First-principles data

Ag4SiGeSeS5 (Cm) by vdW-DF3-opt1 (remark: doubtful: it includes the strain energy of another functional's geometry) → energy of formation -0.31 eV/atom
Zn2MgSSe2 (Cmc21) by SCAN → hole mass (harmonic mean over directions) 0.458 m_e
BaMnFeP2 (I-4m2) by rev-vdW-DF2 (remark: doubtful) → spin polarisation near the Fermi level 15.35 %
KYF4 (P4/mmm) by DFT-r2SCAN (remark: without LO-TO splitting) → top optical phonon 417 cm-1
InAlSb2 (Pmmn) by DFT-PBEsol (remark: without LO-TO splitting) → top optical phonon 225 cm-1
CdZnLi2Rb2Se4 (C222) by DFT-HSE06 → calculated band gap 2.71 eV
CuAg2SbTe4 (I-42m) by mBEEF (remark: doubtful: it includes the strain energy of another functional's geometry) → energy of formation -0.11 eV/atom
SnAg7 (Fm-3m), +1.5% biaxial strain in the (111) plane by DFT-HSE06 → volume 18.6 Å³/atom
w-BN (P63mc), -1.2% uniaxial strain along [11-20] by DD-r2SCANH → calculated band gap 7.27 eV; vs expt.: unstrained BN (hexagonal, P63/mmc): band gap = 6.0 eV (direct)
Ga2Cs2As2O (C2/m) by DFT-r2SCAN → lowest optical phonon at the zone centre (negative if imaginary) 49.42 cm⁻¹
Mg2SiTe4 (I-42m) by vdW-DF → energy of formation -0.56 eV/atom
L11 NiCu by DFT-PBEsol → lowest optical phonon at the zone centre (negative if imaginary) 138.0 cm⁻¹
SiSeO (I212121) by rSCAN → calculated band gap 3.06 eV
Pb3CdSSe3 (R3m) by SevenNet-l3i5 (machine-learned potential) → energy of formation -0.53 eV/atom
WTaTi2C4 (P2/m) by DFT-HSE06 (remark: doubtful: it includes the strain energy of another functional's geometry) → energy of formation -0.73 eV/atom
Cd6SeSTe4 (C2) by rVV10 (remark: doubtful: it includes the strain energy of another functional's geometry) → energy of formation -0.37 eV/atom
Hf2ZrIr6Pt3 (C2/m), -1.5% biaxial strain in the (001) plane by HSEsol → volume 14.8 Å³/atom
Ta2O5 (Pbam) by HSE06+BSE → binding energy of the lowest direct exciton 0.762 eV, energy of the lowest bright exciton 3.796 eV, refractive index at 589 nm with excitons 2.030; vs expt.: Ta2O5 (phase not stated): refractive index = 2.28 (at 400 nm)
LiCuS (P-6m2) by DFT-r2SCAN → energy of formation -0.78 eV/atom
In3AuBa2 (Cm), at 8 GPa by DFT (LDA) → density of states within about 0.2 eV of the Fermi level 0.623 states/eV per atom
Al2W2S5O3 (Imm2) by vdW-DF3-opt2 → volume 15.2 Å³/atom
Zn2Ni3Ca (P6/mmm) by DFT-r2SCAN → density of states within about 0.2 eV of the Fermi level 0.541 states/eV per atom, Drude plasma energy (mean over directions) 4.834 eV, Drude plasma energy (in the basal plane) 3.295 eV, Drude plasma energy (along c) 6.955 eV, resistivity times mean free path, ρλ (mean over directions) 11.31 10⁻¹⁶ Ω m², resistivity times mean free path, ρλ (in the basal plane) 17.21 10⁻¹⁶ Ω m²
Hf2TiMnAl3 (P6mm), -1% uniaxial strain along [11-20] by DFT-r2SCAN (remark: doubtful) → net moment 0.31 μB/atom
CdZnO2 (P4/mmm), +2.4% uniaxial strain along [001] by DFT-PBEsol (remark: without LO-TO splitting) → top optical phonon 425 cm-1
Cu2Ta3 (I4/mmm), on the lattice of V3Cu2 by r2SCAN+SOC → calculated band gap 0.00 eV
Ta2TiSi6 (C222) by DFT-HSE06 (remark: doubtful: it includes the strain energy of another functional's geometry) → energy of formation -0.57 eV/atom
Co2MoB2 (I4/mmm) by DFT-PBEsol → lowest optical phonon at the zone centre (negative if imaginary) 132.8 cm⁻¹, resistivity from phonons at 300 K (in the basal plane) 26.39 μΩ cm, resistivity from phonons at 300 K (along c) 10.92 μΩ cm, electron-phonon coupling constant λ 0.417, electrons' mean free path at 300 K 4.372 nm
HfSiC2 (P63mc) by MS-PBEl → volume 13.2 Å³/atom
chalcopyrite InLiTe2, +1.6% biaxial strain in the (110) plane by DFT-r2SCAN → volume 34.0 Å³/atom
AlRbSi (P-6m2) by DFT-PBEsol (remark: doubtful: two programs disagree under PBEsol) → mean lattice thermal conductivity at 300 K 7.272 W/(m K), lattice thermal conductivity across the c axis at 300 K 9.953 W/(m K), lattice thermal conductivity along the c axis at 300 K 1.910 W/(m K), mean lattice thermal conductivity at 300 K with a single isotope of each element 7.345 W/(m K)
La3KCs2Te3Se3 (P1) by HISS+SOC → calculated band gap 2.54 eV
BiSb3P4Te4 (P1) by TASK → hole mass (harmonic mean over directions) 0.465 m_e